First-principles data

* Ti6C5Se (C2/m): mBEEF computed bandgap 0.0 eV
* aluminum telluride (Imm2), at the lattice parameters of Ga2Te3: DFT-r2SCAN computed bandgap 1.4 eV; vs observed: unstrained Al2Te3 (phase not stated): band gap = 2.5 eV
* ilmenite cadmium metastannate (R-3), ε = +2.4% along [1-100], all other strain components zero: GW (G₀W₀@HSE06) computed bandgap 2.9 eV; vs observed: unstrained CdSnO3 (ilmenite, R-3): band gap = 3.07 eV
* Al4Ge4Te3S (Pm): r²SCAN+D3(BJ) computed bandgap 1.0 eV
* baddeleyite-type TiO2 (P21/c), +2% uniaxial strain along [010]: DFT-HSE06 computed bandgap 3.8 eV; vs observed: unstrained TiO2 (phase not stated): band gap = 3.0 eV (298 K)
* GaZnNi2Y4 (R-3m): DFT-HSE06 computed bandgap 0.0 eV
* bismuth selenochloride (P2_1/m): rev-vdW-DF2 computed bandgap 0.9 eV
* PbCoMn2 (F-43m): SOGGA computed bandgap 0.0 eV
* beta-magnesium pyrovanadate, (001) plane strained biaxially by +3%, remaining dimensions unchanged: M06-SX computed bandgap 5.2 eV
* MnH12TeO9 (R3), P = 3 GPa: DFT-HSE06 computed bandgap 5.0 eV
* BiLaKCsSe4 (P2/m): PBEsol+D3(BJ) computed bandgap 1.7 eV
* RbScS2 (P63/mmc), on the lattice of CsScS2: DFT-r2SCAN computed bandgap 2.1 eV